r2SCAN gives Na$_2$Mg(SeO$_4$)$_2$·2H$_2$O [P$\bar{1}$, No. 2] a vibrational free energy at 50 K of 122 meV/atom, a vibrational free energy at 100 K of 121 meV/atom, a vibrational free energy at 200 K of 112 meV/atom, a vibrational free energy at 298 K of 97 meV/atom, a vibrational free energy at 600 K of 20 meV/atom and a vibrational free energy at 1000 K of -130 meV/atom.
r2SCAN gives NaLiSiF$_6$ [P312, No. 149] a vibrational free energy at 50 K of 68 meV/atom, a vibrational free energy at 100 K of 66 meV/atom, a vibrational free energy at 200 K of 57 meV/atom, a vibrational free energy at 298 K of 40 meV/atom, a vibrational free energy at 600 K of -46 meV/atom and a vibrational free energy at 1000 K of -215 meV/atom.